DFT results

IrCu (P-6m2); GGA-PBE; atomic volume 13.5 Å^3/atom